- orthorhombic AcZn2PAs2N2 [No. 42]: rSCAN (remark: doubtful: it includes the strain energy of another functional's geometry) formation energy referenced to the I-42m phases of AcZn2PN4 and AcZn2PAs4 183.7 meV/atom